{"compound": "Sc4ZrN4", "space_group": "I4/m", "method": "r2SCAN", "density of states within about 0.2 eV of the Fermi level [states/eV per atom]": 0.311}
{"compound": "Cu3AsS4", "space_group": "P-43m", "system": "In substituting for As, 1 in 4", "method": "r2SCAN", "lattice constant a [Å]": 5.280, "mean distance from the doped site to its 4 nearest neighbours [Å]": 2.471, "change in volume per atom [%]": 1.155}
{"compound": "Sr5SSe4", "space_group": "I4/mmm", "system": "neutral Se vacancy (site 2 of 2), 30-atom cell", "method": "GW (G0W0 from r2SCAN)", "calculated widest gap near the Fermi level [eV]": 1.789, "calculated gap between filled and empty levels [eV]": 1.234}
{"compound": "TiNi6Ge", "space_group": "P4/mmm", "system": "neutral Ge vacancy defect (VGe), 32-site supercell, all Δμ = 0 relative to the elemental phases", "method": "r2SCAN+rVV10", "formation energy [eV]": 2.94}
{"compound": "Cs2LiFeCl6", "system": "(110)-oriented film, approximately 14 Å thick, with I on the outermost Cl sites", "method": "HISS", "remark": "doubtful: this k-mesh is coarse for a metal", "work function [eV]": 5.94}
{"compound": "Hg7Se3Te4", "space_group": "Cm", "system": "neutral Hg vacancy defect (VHg) (site 1 of 7), 42-atom supercell", "method": "HSE06", "calculated gap between filled and empty levels [eV]": 0.000}
{"compound": "Ta2CN", "space_group": "P-6m2", "method": "AM05", "density of states within about 0.4 eV of the Fermi level [states/eV per atom]": 0.509}
{"compound": "Ca4Pd2Au(0001)", "space_group": "R-3m", "system": "thickness t = 8.1 Å", "method": "WC", "density of states within about 0.2 eV of the Fermi level [states/eV per atom]": 0.641}
{"compound": "Y3Rh2PdIn3", "space_group": "P-62m", "system": "(10-10) surface, 19.4 Å film", "method": "r2SCAN", "surface energy [J/m2]": 1.35}
{"compound": "YCuBC", "space_group": "P4/nmm", "system": "(100) surface, 8.9 Å film", "method": "LDA", "remark": "doubtful: it includes the strain energy of another functional's geometry", "surface energy [J/m2]": 2.23}
{"compound": "Ta2Te8ICl", "space_group": "P1", "method": "r2SCAN+D3(BJ)", "volume [Å³/atom]": 30.8}
{"compound": "Fe3Ge", "space_group": "Fm-3m", "system": "In-on-Fe substitution (InFe) (next to 4 Fe and 4 Ge), 8.33% In doping", "method": "optPBE-vdW", "density of states within about 0.4 eV of the Fermi level [states/eV per atom]": 0.798, "spin polarisation near the Fermi level [%]": -9.84, "net spin moment of the cell [μB]": 20.57, "largest spin moment on one atom [μB]": 2.424}
{"compound": "PtSSe", "space_group": "Cm", "system": "sheet, 2 layers", "method": "r2SCAN", "remark": "doubtful", "electron affinity [eV]": 4.79}
{"compound": "MoN2", "space_group": "P-6m2", "method": "r2SCAN", "lattice constant a [Å]": 2.906, "lattice constant c [Å]": 3.876}
{"compound": "La5Ga2Sn", "space_group": "I4/mcm", "system": "neutral Ga-on-La antisite (GaLa) (6-fold site), 32-atom supercell", "method": "r2SCAN+SOC", "density of states within about 0.4 eV of the Fermi level [states/eV per atom]": 0.837}
{"compound": "AgIn2Ga9", "space_group": "P4/mmm", "system": "neutral Ga vacancy defect (VGa) (site 2 of 4), 24-site supercell, all Δμ = 0 relative to the elemental phases", "method": "HSE06", "remark": "doubtful: it includes the strain energy of another functional's geometry", "formation energy [eV]": -0.03}
{"compound": "MnFeGe", "space_group": "Pmmn", "system": "Os substituting for Fe, 1 in 8", "method": "PBEsol", "density of states within about 0.4 eV of the Fermi level [states/eV per atom]": 0.656, "spin polarisation near the Fermi level [%]": -28.72, "net spin moment of the cell [μB]": 36.95, "largest spin moment on one atom [μB]": 2.818}
{"compound": "PtAuAl4", "space_group": "P4/mmm", "system": "neutral Au vacancy, 24-atom cell, from the pure elements", "method": "PBEsol", "formation energy [eV]": 2.92}
{"compound": "Pt6Ni5Si", "space_group": "Cmmm", "system": "(010) surface, 5.8 Å film", "method": "LDA", "work function [eV]": 5.43}
{"compound": "Hf3MnN(110)", "space_group": "Cmcm", "system": "thickness t = 12.4 Å", "method": "HISS", "calculated band gap [eV]": 0.00}
{"compound": "Ni8Cu3(100)", "space_group": "C2/m", "system": "thickness t = 7.5 Å", "method": "PBEsol", "density of states within about 0.2 eV of the Fermi level [states/eV per atom]": 1.540, "spin polarisation near the Fermi level [%]": -76.37, "largest spin moment on one atom [μB]": 0.748}
{"compound": "HfSSe", "space_group": "Cm", "system": "2D slab, 2 ML", "method": "HISS+SOC", "calculated smallest direct gap [eV]": 1.787}
{"compound": "CaPt4Ge2", "space_group": "P42/mnm", "method": "GAM", "density of states within about 0.4 eV of the Fermi level [states/eV per atom]": 0.417}
{"compound": "Sc6Au5Ag", "system": "(010)-oriented film, ~7 Å slab cut parallel to {110} of the cubic parent structure, with Cu occupying the outermost Au sites", "method": "PBEsol", "work function [eV]": 3.40}